| Compound | Space group | Method | Remark | Bulk modulus B [GPa] |
|---|---|---|---|---|
| SrNiAlGe2 | I4mm | MACE-MPA-0 (machine-learned potential) | - | 70 |
| CdMnP | No. 129 | DFT-PBEsol | - | 130 |
| Cu2InAlSe4 | No. 121 | PET-OMat-S (machine-learned potential) | - | 59 |
| Zn6HfO8 | No. 225 | optPBE-vdW | - | 133 |
| Ti2Au2InGa3 | No. 69 | hybrid DFT (HSE06) | - | 123 |
| FeMoAl | P-3m1 | DFT-PBEsol | not the ground state | 196 |
| V3MoCu4Al4 | No. 107 | DFT-PBEsol | - | 156 |
| SrRhAs | No. 194 | DFT-PBEsol | - | 81 |
| Mg2LiNi | No. 123 | DFT-PBEsol | - | 57 |
| Li2AlInSeS3 | No. 1 | PET-OMat-S (machine-learned potential) | - | 39 |
| MgZn3S2Te2 | R3m | PET-OMat-S (machine-learned potential) | - | 47 |
| MgCd2InPd6Si2 | No. 160 | DFT-PBEsol | - | 144 |
| K4Ba4As3P | P-43m | MACE-MPA-0 (machine-learned potential) | - | 23 |
| Ca3GaN3 | No. 123 | hybrid DFT (HSE06) | - | 76 |
| Mg4CuAg3Al4 | No. 10 | EAM (force field) | - | 81 |
| CaAg3Ga2 | No. 191 | DFT-PBEsol | - | 78 |